Calculated properties

Sc2SbS (Pmmn)
functional: r2SCAN+SOC
density of states within about 0.4 eV of the Fermi energy: 0.463 states/eV per atom